First-principles data

La6BiO12 in R-3, neutral O vacancy, site 18f at 0.04 0.23 0.4, O-rich
functional: r2SCAN
formation energy before geometry optimization: 1.36 eV

cobalt mononitride in F4̄3m, neutral vacancy on the cobalt sublattice (VCo), Co-rich
functional: r2SCAN
formation energy before geometry optimization: 3.24 eV
ΔM_net: 0.6 Bohr magnetons

Hf6NiGa2 in P-62m, neutral Hf vacancy, site 3g at 0.75 0 0.5, Hf-rich
functional: r2SCAN
remark: ends as Ni on Hf's site beside a vacancy of Ni
formation energy before geometry optimization: 3.38 eV
ΔM_net: 0.0 Bohr magnetons

ordered GaAs₀.₈₇₅P₀.₁₂₅ in F4̄3m, neutral vacancy on the gallium sublattice (VGa), lattice site 16e, (x, y, z) = (0.13, 0.13, 0.13), at the Ga-rich chemical potential
functional: r2SCAN
formation energy before geometry optimization: 4.03 eV

Ag11 Ca1 Zn1 in C2/m, neutral vacancy on the silver sublattice (VAg), under Ag-rich conditions, 8j site with fractional coordinates 0.17, 0.18, 0.35
functional: r2SCAN
formation energy before geometry optimization: 0.74 eV
ΔM_net: 0.0 Bohr magnetons

Cu1 Si2 Zr1 in P4/nmm, neutral vacancy on the silicon sublattice (VSi), 2c site (0.25, 0.25, 0.83), under Si-rich conditions
functional: r2SCAN
formation energy before geometry optimization: 2.22 eV
ΔM_net: 0.0 Bohr magnetons

yttrium hexaboride in Pm3̄m, neutral vacancy on the yttrium sublattice (VY), Y-rich
functional: r2SCAN
formation energy before geometry optimization: 2.47 eV

B2 Mg2 Rh5 Zn1 in P4/mbm, neutral vacancy on the zinc sublattice (VZn), Zn-rich
functional: r2SCAN
formation energy before geometry optimization: 2.67 eV
ΔM_net: 0.0 Bohr magnetons

In4 Pd1 Sr1 in Cmcm, neutral vacancy on the palladium sublattice (VPd), Pd-rich
functional: r2SCAN
formation energy before geometry optimization: 1.90 eV
ΔM_net: 0.0 Bohr magnetons

B2 cobalt monosilicide, neutral vacancy on the cobalt sublattice (VCo), Co-rich
functional: r2SCAN
formation energy before geometry optimization: 0.88 eV
ΔM_net: -1.5 Bohr magnetons

Ca1 Nb2 O4 in Pbcm, neutral vacancy on the niobium sublattice (VNb), 4d site (0.16, 0.75, 0.25), under Nb-rich conditions
functional: r2SCAN
formation energy before geometry optimization: 5.63 eV
ΔM_net: 1 Bohr magnetons

Bi1 O2 Tb2 in I4/mmm, neutral vacancy on the bismuth sublattice (VBi), Bi-rich
functional: r2SCAN
formation energy before geometry optimization: 1.65 eV